Relaxed structures from a DFT study of CH3CH(CH2)CH3 adsorbed on Al/Ru-terminated RuAl(110)

They can include metastable forms and reference structures, such as a clean host or a free molecule. Learned potentials proposed many of the starting structures, and made any amorphous part.

A slab (Al32C4H9Ru32), relaxed in rev-vdW-DF2 with the first 32 atoms held:
77
Lattice="10.3674 0 0 -3.4558 9.7744 0 0 0 25" pbc="T T F"
Ru 0.864 1.222 6
Al 3.456 1.222 6
Ru 6.048 1.222 6
Al 8.639 1.222 6
Al 0 3.665 6
Ru 2.592 3.665 6
Al 5.184 3.665 6
Ru 7.776 3.665 6
Ru -0.864 6.109 6
Al 1.728 6.109 6
Ru 4.32 6.109 6
Al 6.912 6.109 6
Al -1.728 8.553 6
Ru 0.864 8.553 6
Al 3.456 8.553 6
Ru 6.048 8.553 6
Al 0 0 8.116
Ru 2.592 0 8.116
Al 5.184 0 8.116
Ru 7.776 0 8.116
Ru -0.864 2.444 8.116
Al 1.728 2.444 8.116
Ru 4.32 2.444 8.116
Al 6.912 2.444 8.116
Al -1.728 4.887 8.116
Ru 0.864 4.887 8.116
Al 3.456 4.887 8.116
Ru 6.048 4.887 8.116
Ru -2.592 7.331 8.116
Al 0 7.331 8.116
Ru 2.592 7.331 8.116
Al 5.184 7.331 8.116
Ru 0.861 1.217 10.205
Al 3.464 1.227 10.208
Ru 6.058 1.22 10.208
Al 8.649 1.25 10.242
Ru 2.582 3.675 10.203
Al 5.177 3.659 10.209
Ru 7.776 3.667 10.215
Ru -0.855 6.107 10.203
Al 1.726 6.105 10.228
Ru 4.322 6.109 10.21
Al 6.91 6.122 10.209
Al -1.735 8.544 10.207
Al 3.449 8.549 10.223
Ru 0.86 8.551 10.211
Ru 6.033 8.56 10.199
Al -0.005 3.654 10.25
Al 0.014 0.017 12.305
Ru 7.791 0.007 12.297
Al 1.766 2.398 12.271
Ru 4.334 2.437 12.304
Al 6.913 2.452 12.326
Al 3.431 4.873 12.349
Ru 6.012 4.898 12.291
Al 8.579 4.931 12.265
Al 0.004 7.29 12.337
Ru 2.595 7.32 12.305
Al 5.178 7.346 12.341
Ru 7.763 7.356 12.305
Ru -0.839 9.74 12.285
Al 1.75 9.765 12.346
Ru 0.874 4.834 12.382
Ru -0.87 2.496 12.526
C -0.537 4.044 14.09
H 9.674 1.778 14.182
H 0.453 4.625 14.269
H -1.336 4.717 14.46
C -0.556 2.759 14.892
H 1.627 2.57 14.978
H 7.672 2.94 15.307
C 0.747 2.444 15.627
C 8.6 2.661 15.826
H 0.749 1.41 16.002
H 8.484 1.637 16.209
H 0.853 3.127 16.485
H 8.741 3.337 16.684

A slab (Al32C4H9Ru32), relaxed in rev-vdW-DF2 with the first 32 atoms held:
77
Lattice="10.3674 0 0 -3.4558 9.7744 0 0 0 25" pbc="T T F"
Ru 0.864 1.222 6
Al 3.456 1.222 6
Ru 6.048 1.222 6
Al 8.639 1.222 6
Al 0 3.665 6
Ru 2.592 3.665 6
Al 5.184 3.665 6
Ru 7.776 3.665 6
Ru -0.864 6.109 6
Al 1.728 6.109 6
Ru 4.32 6.109 6
Al 6.912 6.109 6
Al -1.728 8.553 6
Ru 0.864 8.553 6
Al 3.456 8.553 6
Ru 6.048 8.553 6
Al 0 0 8.116
Ru 2.592 0 8.116
Al 5.184 0 8.116
Ru 7.776 0 8.116
Ru -0.864 2.444 8.116
Al 1.728 2.444 8.116
Ru 4.32 2.444 8.116
Al 6.912 2.444 8.116
Al -1.728 4.887 8.116
Ru 0.864 4.887 8.116
Al 3.456 4.887 8.116
Ru 6.048 4.887 8.116
Ru -2.592 7.331 8.116
Al 0 7.331 8.116
Ru 2.592 7.331 8.116
Al 5.184 7.331 8.116
Ru 0.863 1.228 10.202
Al 3.458 1.226 10.219
Ru 6.052 1.217 10.207
Al 8.635 1.225 10.247
Al -0.008 3.665 10.222
Ru 2.591 3.673 10.199
Al 5.183 3.666 10.211
Ru 7.781 3.663 10.207
Ru -0.871 6.115 10.215
Al 1.72 6.115 10.218
Ru 4.312 6.107 10.199
Al 6.908 6.106 10.219
Al -1.728 8.553 10.227
Ru 0.856 8.558 10.215
Al 3.454 8.56 10.222
Ru 6.042 8.552 10.202
Al 5.223 0.025 12.341
Al 1.734 2.459 12.295
Ru 4.315 2.46 12.3
Al 6.897 2.454 12.295
Al 8.629 4.842 12.341
Ru 0.849 4.887 12.303
Al 3.433 4.903 12.337
Ru 6.03 4.886 12.3
Ru -2.574 7.299 12.326
Al 0.011 7.323 12.341
Ru 2.588 7.345 12.303
Al 5.172 7.321 12.295
Al -3.415 9.746 12.251
Ru -0.827 9.769 12.326
Ru 7.807 0 12.388
Ru -0.854 2.414 12.389
C 9.353 0.718 14.048
H 8.286 0.378 14.294
H 9.315 1.836 14.295
H 1.903 0.229 14.379
H 7.338 7.908 14.378
C 10.232 0.097 15.184
C 1.292 0.63 15.238
H 1.332 1.728 15.188
H 5.735 7.94 15.187
C 6.755 8.347 15.237
H 9.744 0.44 16.12
H 1.803 0.294 16.153
H 7.244 7.979 16.151

A slab (Al32C4H9Ru32), relaxed in rev-vdW-DF2 with the first 32 atoms held:
77
Lattice="10.3674 0 0 -3.4558 9.7744 0 0 0 25" pbc="T T F"
Ru 0.864 1.222 6
Al 3.456 1.222 6
Ru 6.048 1.222 6
Al 8.639 1.222 6
Al 0 3.665 6
Ru 2.592 3.665 6
Al 5.184 3.665 6
Ru 7.776 3.665 6
Ru -0.864 6.109 6
Al 1.728 6.109 6
Ru 4.32 6.109 6
Al 6.912 6.109 6
Al -1.728 8.553 6
Ru 0.864 8.553 6
Al 3.456 8.553 6
Ru 6.048 8.553 6
Al 0 0 8.116
Ru 2.592 0 8.116
Al 5.184 0 8.116
Ru 7.776 0 8.116
Ru -0.864 2.444 8.116
Al 1.728 2.444 8.116
Ru 4.32 2.444 8.116
Al 6.912 2.444 8.116
Al -1.728 4.887 8.116
Ru 0.864 4.887 8.116
Al 3.456 4.887 8.116
Ru 6.048 4.887 8.116
Ru -2.592 7.331 8.116
Al 0 7.331 8.116
Ru 2.592 7.331 8.116
Al 5.184 7.331 8.116
Ru 0.846 1.245 10.197
Al 3.441 1.192 10.207
Ru 6.034 1.229 10.239
Ru 2.614 3.648 10.207
Al 0.018 3.69 10.215
Al 5.205 3.69 10.209
Ru 7.803 3.655 10.197
Ru -0.883 6.122 10.207
Al 1.709 6.077 10.206
Ru 4.294 6.123 10.199
Al 6.895 6.086 10.212
Ru 0.885 8.527 10.205
Ru 6.063 8.543 10.222
Al -1.71 8.576 10.216
Al 3.485 8.591 10.25
Al 8.612 1.185 10.25
Al 0.02 0.014 12.278
Ru 2.599 0.007 12.328
Al 1.719 2.442 12.338
Ru -0.848 2.474 12.287
Ru 4.291 2.461 12.271
Al 6.925 2.475 12.289
Al -1.729 4.889 12.339
Ru 0.865 4.891 12.329
Al 3.462 4.887 12.337
Ru 6.049 4.895 12.327
Al -0.021 7.337 12.342
Ru 2.556 7.287 12.272
Al 5.153 7.324 12.289
Ru 7.771 7.32 12.284
Al 1.72 9.76 12.306
Ru 7.743 0.017 12.553
H 5.268 9.401 13.971
C 6.657 0.451 14.431
H 6.445 1.501 14.677
H 2.345 9.597 14.717
C 4.504 9.721 14.916
H 8.87 1.926 15.044
H 3.762 7.685 15.164
C 8.831 0.988 15.623
C 4.436 8.392 15.671
H 9.861 0.624 15.755
H 5.429 7.922 15.75
H 8.409 1.202 16.617
H 4.057 8.574 16.689

A slab (Al32C4H9Ru32), relaxed in rev-vdW-DF2 with the first 32 atoms held:
77
Lattice="10.3674 0 0 -3.4558 9.7744 0 0 0 25" pbc="T T F"
Ru 0.864 1.222 6
Al 3.456 1.222 6
Ru 6.048 1.222 6
Al 8.639 1.222 6
Al 0 3.665 6
Ru 2.592 3.665 6
Al 5.184 3.665 6
Ru 7.776 3.665 6
Ru -0.864 6.109 6
Al 1.728 6.109 6
Ru 4.32 6.109 6
Al 6.912 6.109 6
Al -1.728 8.553 6
Ru 0.864 8.553 6
Al 3.456 8.553 6
Ru 6.048 8.553 6
Al 0 0 8.116
Ru 2.592 0 8.116
Al 5.184 0 8.116
Ru 7.776 0 8.116
Ru -0.864 2.444 8.116
Al 1.728 2.444 8.116
Ru 4.32 2.444 8.116
Al 6.912 2.444 8.116
Al -1.728 4.887 8.116
Ru 0.864 4.887 8.116
Al 3.456 4.887 8.116
Ru 6.048 4.887 8.116
Ru -2.592 7.331 8.116
Al 0 7.331 8.116
Ru 2.592 7.331 8.116
Al 5.184 7.331 8.116
Ru 0.865 1.22 10.205
Al 3.452 1.226 10.249
Ru 6.044 1.225 10.208
Al 8.639 1.222 10.22
Al 0.001 3.672 10.21
Ru 2.6 3.665 10.204
Al 5.181 3.659 10.22
Ru 7.778 3.671 10.202
Ru -0.871 6.115 10.21
Al 1.721 6.103 10.208
Ru 4.317 6.11 10.208
Al 6.906 6.112 10.218
Al -1.728 8.564 10.218
Ru 0.859 8.55 10.207
Al 3.458 8.555 10.217
Ru 6.042 8.554 10.215
Al 0.022 0.03 12.344
Ru -0.865 2.466 12.296
Al 1.712 2.467 12.288
Al 6.926 2.454 12.306
Al 3.453 4.835 12.335
Ru 0.855 4.9 12.304
Ru 6.032 4.88 12.302
Al 8.618 4.91 12.343
Al -0.007 7.338 12.333
Ru 2.601 7.29 12.29
Al 5.189 7.316 12.341
Ru -2.599 7.355 12.298
Al 1.758 9.732 12.274
Ru 4.342 9.762 12.326
Ru 2.603 0.016 12.39
Ru 4.346 2.396 12.401
C 4.072 0.802 14.049
H 2.994 0.436 14.251
H 6.975 0.41 14.397
H 4.006 1.884 14.39
H 1.555 8.768 14.816
C 4.926 0.057 15.121
C 6.337 0.609 15.298
H 6.337 1.7 15.454
H 6.842 0.125 16.147
H -0.286 9.428 16.36
C 4.173 0.095 16.46
H 4.059 1.133 16.812
H 1.264 9.305 17.23

A slab (Al32C4H9Ru32), relaxed in rev-vdW-DF2 with the first 32 atoms held:
77
Lattice="10.3674 0 0 -3.4558 9.7744 0 0 0 25" pbc="T T F"
Ru 0.864 1.222 6
Al 3.456 1.222 6
Ru 6.048 1.222 6
Al 8.639 1.222 6
Al 0 3.665 6
Ru 2.592 3.665 6
Al 5.184 3.665 6
Ru 7.776 3.665 6
Ru -0.864 6.109 6
Al 1.728 6.109 6
Ru 4.32 6.109 6
Al 6.912 6.109 6
Al -1.728 8.553 6
Ru 0.864 8.553 6
Al 3.456 8.553 6
Ru 6.048 8.553 6
Al 0 0 8.116
Ru 2.592 0 8.116
Al 5.184 0 8.116
Ru 7.776 0 8.116
Ru -0.864 2.444 8.116
Al 1.728 2.444 8.116
Ru 4.32 2.444 8.116
Al 6.912 2.444 8.116
Al -1.728 4.887 8.116
Ru 0.864 4.887 8.116
Al 3.456 4.887 8.116
Ru 6.048 4.887 8.116
Ru -2.592 7.331 8.116
Al 0 7.331 8.116
Ru 2.592 7.331 8.116
Al 5.184 7.331 8.116
Ru 0.864 1.225 10.208
Al 3.457 1.221 10.203
Ru 6.041 1.22 10.209
Al 8.643 1.221 10.207
Al -0.006 3.669 10.21
Ru 2.59 3.658 10.205
Ru 7.769 3.673 10.205
Ru -0.868 6.114 10.216
Al 1.724 6.112 10.209
Ru 4.329 6.105 10.199
Al 6.909 6.104 10.226
Al 3.459 8.549 10.208
Al -1.724 8.559 10.222
Ru 0.867 8.554 10.209
Ru 6.052 8.551 10.213
Al 5.175 3.657 10.264
Al 0.033 0 12.343
Al 5.205 0.006 12.328
Ru 2.629 0.053 12.306
Ru -0.845 2.443 12.298
Al 6.961 2.403 12.272
Al 1.742 2.465 12.332
Ru 0.844 4.895 12.297
Al 3.408 4.919 12.263
Al 8.61 4.884 12.347
Ru -2.593 7.334 12.305
Ru 2.586 7.342 12.296
Al 5.189 7.292 12.345
Al -0.014 7.355 12.348
Ru 4.346 9.748 12.293
Ru 6.02 4.84 12.399
Ru 4.368 2.47 12.469
C 5.264 3.485 14.184
H 5.702 4.585 14.21
H 6.978 2.204 14.646
H 4.289 3.683 14.678
H 4.869 0.914 15.136
C 6.136 2.696 15.189
H 7.413 4.383 15.735
C 5.323 1.596 15.871
C 6.768 3.635 16.222
H 5.956 1.004 16.549
H 4.504 2.037 16.464
H 5.987 4.172 16.785
H 7.379 3.069 16.941
